Computed values

the first transition state in the aqueous oxidation of the Ge-Si bond of GeH(SiH3)2-SiH3 (a cluster model of SiGe) by H2O2 with NH3 (3 further explicit waters, etchant at 1 mol/L, its parts already together, multistep oxidation; at this point: Si-O forms) was studied in ωB97M-V/SMD//B3LYP-D4, where its WBI of the Ge–Si bond to the leaving group equals 0.97, its intrinsic atomic orbital partial charge on the central germanium atom equals -0.12 e and its intrinsic atomic orbital (IAO) charge of the departing silicon equals 0.50 e.

Within r²SCAN, Ti$_{Hf}$–Ga$_{Hf}$ in ordered Hf$_{0.5}$Zr$_{0.5}$O$_2$ in Pc, monoclinic (defect with net charge -1 in the polar orthorhombic polymorph, (001) planes occupied alternately by hafnium and zirconium) (remark: such values missed their lab check) is found to have an initial-state ΔBE(O 1s) vs. defect-free crystal (single atom at r = 1.0 Å from defect center) of 0.12 eV, an initial-state ΔBE(O 1s) vs. defect-free crystal (single atom at r = 1.9 Å from defect center) of -0.07 eV, an initial-state ΔBE(O 1s) vs. defect-free crystal (single atom at r = 2.4 Å from defect center) of -0.04 eV, an O 1s binding energy shift from the defect-free crystal in the initial-state approximation, for one atom 2.5 Å from the defect centre (lower value of 2 site types at this distance) of -0.12 eV, an initial-state O 1s core-level shift (CLS, binding-energy scale) from pristine bulk for one atom in the shell 2.5 Å from the defect center, higher in value of the shell's 2 site classes of 0.04 eV and an O 1s binding energy shift from the defect-free crystal in the initial-state approximation, for one atom 2.8 Å from the defect centre (lower value of 2 site types at this distance) of -0.40 eV.